Simulation summary

| Crystal | Case | Functional | Remark | Molecular adsorption energy (negative if bound) [eV] |
|---|---|---|---|---|
| surface-chlorinated (-111)-oriented monoclinic HfO2 carrying 2.3 terminally bound and 6.9 bridge-bonded Cl per nm² | aniline adsorbed, supercell area of 1.31 nm² | ωB97M-V//r2SCAN+rVV10 | not checked against measurements; includes the strain of a crowded layer | -0.73 |
| bare TiN(100) slab | tricarbonyl(trimethylenemethane)ruthenium adsorbed on a full inhibitor layer of butylsilane (bound by SiH3(nBu) → SiC4H11* + ½ H2; 5.6 per nm²), less one molecule per cell,, supercell area of 1.78 nm² | r2SCAN+rVV10 | not checked against measurements | -0.53 |
| clean Ru(0001) surface | Si(NCO)4 adsorbed on a full inhibitor layer of (dimethylamino)trimethylsilane (bound by SiMe3(NMe2) → SiC5H14N* + ½ H2; 1.9 per nm²), less one molecule per cell,, supercell area of 1.57 nm² | rev-vdW-DF2//r2SCAN+rVV10 | not checked against measurements | -3.27 |
| clean W(110) surface | MoCl5 adsorbed on a full inhibitor layer of benzoic acid (bound by PhCOOH → C7H5O2* + ½ H2; 2.0 per nm²), less one molecule per cell,, supercell area of 1.48 nm² | rev-vdW-DF2//r2SCAN+rVV10 | not checked against measurements | -6.26 |
| clean Cu(110) surface | MoO2Cl2 adsorbed on a full inhibitor layer of aniline (bound by aniline → C6H6N* + ½ H2; 3.7 per nm²), less one molecule per cell,, supercell area of 1.08 nm² | rev-vdW-DF2//r2SCAN+rVV10 | not checked against measurements | -2.14 |
| Mo(110), with half a layer of O in threefold hollows (2×1) | bis(ethylcyclopentadienyl)ruthenium adsorbed, 1.12 nm² cell | optB88-vdW//r2SCAN+rVV10 | not checked against measurements | -1.17 |
| α-cristobalite SiO2(101) slab terminated with OCH3 at 4.9 groups/nm² | Mo(CO)6 adsorbed, supercell area of 1.63 nm² | r2SCAN+rVV10 | not checked against measurements; a lower, reacted state exists | -0.52 |